[ωB97M-V/SMD//B3LYP-D4] sixth transition state in the aqueous cleavage of the Si-O bond of SiF3-OSiH3 (a cluster model of SiO2) by NH2OH (by its O), 3 further explicit waters, etchant at 1 mol/L, associative path; at this point: Si-O breaks: Si-O Wiberg bond order (bond to the leaving group) = 0.03, intrinsic atomic orbital charge on the central Si = 2.00 e, intrinsic atomic orbital charge on the leaving O = -0.92 e
[optB86b-vdW on r²SCAN geometries] molybdenum silicide MoSi2 (I4/mmm), Mo-site vanadium (remark: not checked against measurements; may not be converged with the cell's size): solution energy (against bulk V and bulk Mo) = 0.13 eV
[optB88-vdW//rev-vdW-DF2] O2(ads) → 2 O(ads) on the Ir(211) surface with a preadsorbed MeCp coverage of 1.6 nm⁻², lateral cell area: 1.82 nm² (remark: the same calculation in rev-vdW-DF2 missed its lab check on clean surfaces' barriers; an adsorbed state may be short-lived; no saddle was found on the path): energy of the proposed path's top above the adsorbed reactant = 0.00 eV
[RPBE] C at the Au Σ11 (113) symmetric tilt GB with [1-10] tilt axis (fcc), area per solute atom of 0.71 nm² (remark: only its sign in r2SCAN was checked against measurements): Rice-Wang change in the work of separation per solute atom (negative if embrittling) (solute at its most stable site on either fracture surface) = -0.64 eV
[rev-vdW-DF2] CH3 adsorbed on CsCl-type RuSi(110), Ru/Si termination, O precoverage 13.4 nm⁻², lateral cell area: 0.97 nm² (remark: the surface itself rearranges; the layer rearranges into a lower form than its reference; an adsorbed state may be short-lived; the layer has a lower arrangement that the search missed; may include a further rebuilding of the surface): shortest bond from adsorbate C to surface Si = 1.86 Å, C-H bond length within the adsorbate = 1.10 Å
[r²SCAN ΔSCF on HSE06 geometries] Hf0.5Zr0.5O2/SiO2/Si(001), Zr atom (bonded to 6 O at 2.04 to 2.32 Å; 2.3 Å from the defect's centre; 3.0 Å into the amorphous Hf0.5Zr0.5O2 from the SiO2/Hf0.5Zr0.5O2 interface nearest the channel's lower face) at an O vacancy (charge 0; 2.8 Å into the amorphous Hf0.5Zr0.5O2 from the SiO2/Hf0.5Zr0.5O2 interface nearest the channel's lower face) in a stack (remark: atoms' shifts narrowly missed their lab check; one small model of the interface; a final state kept from drawing electrons into an empty level): core-level Zr 3d binding-energy shift (relative to the mean line inside the amorphous Hf0.5Zr0.5O2 without the defect) = -0.68 eV
[LAK ΔSCF on r²SCAN geometries] In-Zn-O in the amorphous phase (In:Zn at. ratio 5:1), In atom (neighbours O at 2.11, 2.19, 2.24, 2.39 and 2.45 Å; H at 1.77 Å; nearest metal In at 3.30 Å; 1.77 Å from the defect) at an O vacancy holding two H (charge 0; as two H on metals; the missing O was bonded to 2 In and 1 Zn; nearest metals Zn at 1.9 Å, In at 2.2 Å, In at 2.4 Å, Zn at 3.2 Å and In at 3.4 Å) (remark: not checked against measurements; a learned potential made the glass; the structure isn't a minimum in HSE06): core-level In 3d binding-energy shift (relative to its element's mean in the defect-free film) = -0.05 eV
[r²SCAN ΔSCF] amorphous In-Ga-Zn-O (In:Ga:Zn = 3:1:1), Zn atom (neighbours O at 1.94, 2.00, 2.15 and 2.17 Å; H at 1.68 Å; nearest metal In at 2.88 Å; 1.45 Å from the defect) at an O vacancy holding one H (charge +1; as H on metal; the missing O was bonded to 2 In and 2 Zn; nearest metals Zn at 1.5 Å, In at 2.2 Å, In at 2.3 Å, Zn at 2.3 Å and Zn at 3.4 Å) (remark: not checked against measurements; a learned potential made the glass; without the cell's charged background, about 0.2 eV higher per unit of positive charge): core-level Zn 2p binding-energy shift (relative to its element's mean in the defect-free film) = 0.06 eV
[DD-RSH-CAM] GeSi3 (P-4m2), Si-site Ni, at the 1c lattice site of an ordered alloy, surrounded by 4 silicon atoms averaging 2.36 Å from the site (remark: this charge state isn't settled): distance from the Ni atom to its nearest neighbour, Si (charge +1) = 2.40 Å, displacement of the Ni atom from the lattice site (charge +1) = 0.19 Å
[PBEsol ΔSCF on r²SCAN+rVV10 geometries] Si(100)-(2×1), with one OH and one H on each dimer, and every OH on the same side of the row, Nb atom (bonded to 5 Cl, and to O of the surface) of intact adsorbed NbCl5, coverage 0.85 per nm² (remark: not checked against measurements; the surface is metastable, as it has a lower form; less sure, as electrons probably drifted into a level that the hole pulls down; less sure for a transition metal in a compound): core-level Nb 3d5/2 binding-energy shift (relative to Nb bonded to 5 Cl in gaseous NbCl5) = -3.43 eV
[PBEsol ΔSCF on r²SCAN+rVV10 geometries] adsorbate-free W (110) facet, Cl atom (bonded to Ti, and to W of the surface; one of 4 alike) of intact adsorbed TiCl4, adsorbed at an areal density of 0.88/nm² (remark: its lab check passed, but had no case like this; at best metastable, as a reacted form is lower): core-level Cl 2p3/2 binding energy (from the Fermi level, calibrated to one measured line) = 198.86 eV
[RPBE//rev-vdW-DF2] reaction CO* → C* + O* on Al/Cu-terminated η2-CuAl(001) (axes b < c < a) (remark: the surface itself rearranges): activation barrier from the adsorbed reactant = 1.28 eV, energy of the transition state relative to the gas-phase reactant = 0.82 eV